Calculated properties

lanthanum oxide (La$_{4}$O) in Pm-3m was studied in r2SCAN, where its DOS near E$_{F}$ (about ±0.4 eV) equals 1.089 states/eV per atom.